First-principles data

Formula; Symmetry; Theory; Result
La₃Si₂O; C2/c; r2SCAN; energy of formation -1.50 eV/atom
Mn₂V₃O₈; C2/m; r2SCAN+U; lowest optical vibration at Γ 136 cm⁻¹